When Al_Sn in tetragonal rutile SnO2 (charge +1, spin 1, about C1 symmetry, nucleus: Sn with 6 O at 2.02 to 2.24 Å, 2.24 Å from the atom with the most spin) is calculated with DD-PBE0 on HSE06 geometries, the N↑ − N↓ in the atom's Voronoi cell is -0.006 electrons.
When atomic O adsorbed on β-Si3N4(10-10) with 4.5 NH2 and 4.5 NH per nm² (coverage 0.76 per nm²) is calculated with r2SCAN+rVV10 (remark: at best metastable, as a reacted form is lower in r2SCAN+rVV10; a bond of the surface opens), the net Bader charge of the adsorbate is -1.04 e, the shift in the local vacuum level above the surface upon adsorption is -0.08 eV and the absolute value of the Hirshfeld magnetic moment on the adsorbate is 0.00 μ_B.
We ran r2SCAN+rVV10//rev-vdW-DF2 on the reaction CH2C(O)CHCHCHCH* → CHCHCHCHC(CH)O* + H* on Ir(211) (remark: the same calculation in rev-vdW-DF2 missed its lab check) and found that its forward activation barrier from the adsorbed reactant is 0.56 eV.
When gaseous AlCl2(OSiH3) (name: dichloro(siloxo)aluminium) is calculated with ωB97M-V//ωB97X-D3(BJ) (remark: not checked against measurements), the first vertical ionization energy is 11.42 eV, the adiabatic ionization energy is 10.70 eV, the electron affinity (adiabatic) is 1.02 eV and the E(neutral) − E(anion) at the anion's equilibrium geometry is 2.38 eV.
When In1 Pt2 Zr1 [Fm-3m] (crystal structure from r2SCAN) is calculated with PBEsol (remark: the lattice has imaginary phonons at 295 K in one or more functionals), the resistivity–mean free path product, constant-λ approximation is 10.0 ×10⁻¹⁶ Ω m².
We ran r2SCAN+rVV10 on Pca2₁ ZrO2 with Ge on 12.5% of cation sites, the dopants filling neighbouring cation planes one after another along a (relaxed lattice, Zr28Ge4O64 simulation cell) and found that its ρ is 5.994 g cm⁻³ and its effective polar optical phonon frequency is 302 cm⁻¹.
We ran HSE06 on Sn_Ga in corundum-type Ga2O3 and found that its closest tin–oxygen distance, charge state +1 is 1.99 angstrom and its Δr(Sn) from the lattice site, q = +1 is 0.02 angstrom.
When a free-standing (010) film of 6 cation layers cut from monoclinic (P21/c) ZrO2 (with 2 × (O replaced by NH) on each face per 27 Å² cell) is calculated with HSE06 on r2SCAN+rVV10 geometries (remark: not checked against measurements; sensitive to the arrangement of H; the k-mesh can miss a band edge), the ionisation energy (mean of both faces) is 6.51 eV, the electron affinity averaged over both surfaces is 1.57 eV and the calculated band gap Eg (counting any surface states) is 4.94 eV.
When the elementary step *SiCl3OC(CH3)(CHC(CH3)(O)) → *SiCl2OC(CH3)(CHC(CH3)(O)) + *Cl on the Si termination of RhSi(011) (structure type MnP, cell axes b < a < c) is calculated with rev-vdW-DF2 (remark: not checked against measurements; a lower, chelated state may have been missed), the reaction energy E_rxn, non-interacting separate adsorbates is -1.36 eV.
We ran transition-state theory on rev-vdW-DF2//r2SCAN+rVV10 on the reaction Ru(dmbd)(CO)3 → Ru(dmbd)(CO)2* + CO (Ru(dmbd)(CO)3 = tricarbonyl(2,3-dimethylbutadiene)ruthenium) on methylated amorphous SiO2 (a model of SiOCH), with 2.8 Si-CH3 and 1.4 OH per nm² (1.45 nm² cell, gas at 10 Pa) (remark: this method missed its lab check on sticking probabilities; one patch of a glass that a learned potential made; the slab may have a lower form) and found that its activation energy of the reaction from the adsorbed state, from the local Arrhenius slope at 250 °C is 1.54 eV, its log10 of the rate constant from the adsorbed state in s⁻¹ at 250 °C is -1.7, its log10 kr (reverse reaction, kr in s⁻¹) at 250 °C is 10.0 and its log10 of the reaction probability per impingement at T = 250 °C is -15.7.
When a Zn atom (bonded to 3 O at 1.80 to 2.14 Å) in amorphous InGaZnO4 of low density (4.75 g/cm³) (defect-free, quenched sample 7) is calculated with r2SCAN with semicore states (remark: such values missed their lab check; a learned potential made the glass), the ⁶⁷Zn C_Q is -54.4 MHz.
We ran RPBE on r2SCAN geometries on Ti_Ag at the (111) intrinsic stacking fault in Ag [Fm-3m] (remark: not checked against measurements) and found that its segregation energy at the site closest to the fault plane (negative = bound) is 0.033 eV and its minimum segregation energy among sites near the fault, negative if attractive is 0.004 eV.
When substitutional Mn on the Se site in freestanding 2H-WSe2 monolayer is calculated with HSE06 (remark: such sites, shapes and spins missed their lab check), the nearest-neighbor distance of the Mn atom (to W) in the +1 charge state is 2.69 angstrom, the atomic charge of Mn by Bader partitioning, total charge +1 is 0.74 e, the nearest-neighbor distance of the Mn atom (to W) in the 0 charge state is 2.68 angstrom, the atomic charge of Mn by Bader partitioning, total charge 0 is 0.66 e, the nearest-neighbor distance of the Mn atom (to W) in the -1 charge state is 2.67 angstrom and the atomic charge of Mn by Bader partitioning, total charge -1 is 0.65 e.
When NH3* → NH2* + H* on Mo(110) precovered with 2.7 N(CH3)2/nm² (1.12 nm² surface supercell) is calculated with rev-vdW-DF2 (remark: this method missed its lab check on clean surfaces' barriers), the forward activation barrier from the adsorbed reactant is 0.56 eV, the reverse activation energy relative to the separately adsorbed products is 1.66 eV and the ETS(covered) − ETS(clean), both relative to the gas phase is 0.05 eV.
When the reaction O-[C4H12NSi]* + HfCl4 → O-HfCl3* + [C4H12NSi]Cl at a full inhibitor layer of bis(dimethylamino)dimethylsilane (bound by SiMe2(NMe2)2 + H* → SiC4H12N* + C2H7N; 1.8 per nm²), less one molecule per cell, on amorphous Al2O3 with 7.2 OH/nm² (1.11 nm² surface unit cell) is calculated with r2SCAN+rVV10 (remark: not checked against measurements; one patch of a glass that a learned potential made; the slab has a lower form), the reaction energy before product desorption, relative to the separated reactants is -0.92 eV and the overall energy change of reaction from isolated reactants to isolated products is 0.16 eV.
We ran CCSD(T)//ωB97X-D3(BJ) on the gas-phase dissociative ionization e⁻ + CF3CH=CF2 → CF2=CH + CF3⁺ + 2 e⁻ (parent molecule: 1,1,3,3,3-pentafluoropropene) and found that its thermochemical threshold at 0 K is 13.81 eV.
We ran r2SCAN on an O atom (bonded to 2 Ga and 2 Zn; 3.21 Å from the defect) at an O vacancy (charge 0; the missing O was bonded to 1 In, 1 Ga and 2 Zn; nearest metals Ga at 1.4 Å, Zn at 1.4 Å, In at 2.5 Å, Zn at 2.7 Å and Zn at 3.4 Å) in amorphous In-Ga-Zn-O (In:Ga:Zn = 1:3:2) (remark: not checked against measurements; a learned potential made the glass; with the core hole its sign may differ) and found that its ΔEB(O 1s, initial state) with respect to the pristine-film O average is 0.52 eV and its O 1s BE shift (initial state only, same atom, defective minus pristine) is -0.24 eV.
When Si-O scission by NH2O⁻(aq) in Si(CH3)3-OSi(OH)3 (silylated oxide/low-k cluster model) (associative pathway, 3 additional explicit waters, etchant concentration 1 mol/L) is calculated with ωB97M-V/SMD//B3LYP-D4 (remark: this method missed its lab check), the G_rel of the reactant complex (RC) at 25 °C, with the infinitely separated reactants set to zero is -25.3 kJ/mol, the ΔG of TS1 for Si-O bond formation at 25 °C with respect to the separate reactants is 65.5 kJ/mol, the ΔGIM relative to the sum of the isolated reactants (adduct intermediate, T = 25 °C) is 40.4 kJ/mol, the ΔG(isolated reactants → transition state 2) for cleavage of the Si–O bond at 25 °C is 54.9 kJ/mol and the G_rel of the product complex (25 °C, reference: infinitely separated reactants) is 9.1 kJ/mol.
When the reaction BCl3(g) + H* → BCl2* + HCl(g) (exchange with a surface group; the two bonds swap partners) at a surface Si atom on hydrogen-passivated silicon (111) surface (1.15 nm² surface cell) is calculated with RPBE//r2SCAN+rVV10 (remark: not checked against measurements), the initial-state adsorption energy ΔE_ads (negative if energetically favourable) is 0.10 eV, the ΔE from infinitely separated reactants to infinitely separated products is 0.93 eV, the pre-desorption reaction energy E_rxn (vs. separated reactants) is 1.00 eV and the ΔE_des (gaseous product) is -0.06 eV.
When an In atom (bonded to 4 O; 3.56 Å from the defect) at interstitial H (charge +1; as a hydroxyl; nearest metals Ga at 2.4 Å, Zn at 2.5 Å, Ga at 3.2 Å, In at 3.3 Å and In at 3.6 Å) in amorphous In-Ga-Zn-O (In:Ga:Zn = 1:1:2) is calculated with r2SCAN (remark: not checked against measurements; a learned potential made the glass; without the cell's charged background, about 0.2 eV higher per unit of positive charge; with the core hole its sign may differ), the ΔEB(In 1s, initial state) with respect to the pristine-film In average is 0.44 eV and the In 1s BE shift (initial state only, same atom, defective minus pristine) is -0.03 eV.
We ran r2SCAN-D4/SMD//B3LYP-D4 with no outer waters on the aqueous conversion of [Zr(O2)(H2O)6]²⁺ (distorted dodecahedral, singlet, ligand bound by 2 O) to [Zr(HO2)(OH)(H2O)4]²⁺ (pentagonal bipyramidal, singlet, ligand bound by 1 O and 1 OH, protonated at coordinated O) (balanced by liquid water; ligand, in any protonation state: peroxide) (remark: not checked against measurements) and found that its standard Gibbs energy difference (products − reactants) at 25 °C is 10.7 kJ/mol.
We ran optB88-vdW//rev-vdW-DF2 on the CH3 adsorbate on the Al3Sc(111) slab with mixed Al–Sc termination and a pre-existing C adlayer of 9.5 atoms/nm² (1.16 nm² surface supercell) (remark: the same calculation in rev-vdW-DF2 missed its lab check on clean surfaces; the surface itself rearranges; the layer rearranges into a lower form than its reference; an adsorbed state may be short-lived; may include a further rebuilding of the surface) and found that its adsorption energy ΔE_ads (exothermic negative) is -2.20 eV and its adsorption energy relative to that on the clean surface (positive = destabilized) is -0.05 eV.
When substitutional Ni on the Se site in freestanding 2H-MoSe2 monolayer is calculated with HSE06 (remark: such sites, shapes and spins missed their lab check), the atomic charge of Ni by Bader partitioning, total charge -1 is 0.12 e, the overall spin moment when the charge is -2 is 2 μ_B, the nearest-neighbor distance of the Ni atom (to Mo) in the -2 charge state is 2.51 angstrom and the atomic charge of Ni by Bader partitioning, total charge -2 is 0.04 e.
We ran RPBE//rev-vdW-DF2 on the decomposition of surface-bound SiH2(CH3)2 to surface-bound SiH(CH3)2 and hydrogen adatom on Cu(111) (remark: not checked against measurements) and found that its reaction energy E_rxn, non-interacting separate adsorbates is -0.34 eV.